## amorphous InGaZnO4 (cooled at 270 K/ps), O atom (bonded to 1 In and 2 Ga; 3.98 Å from the defect) at an O vacancy holding two H (charge +2; as one H on metal and a hydroxyl; the missing O was bonded to 2 In and 2 Ga; nearest metals Ga at 1.8 Å, In at 2.0 Å, Ga at 2.4 Å, In at 2.6 Å and In at 3.7 Å)
r²SCAN results
remark: such values missed their lab check; a learned potential made the glass
quadrupole coupling C_Q of ¹⁷O: 5.58 MHz
field-gradient asymmetry η: 0.24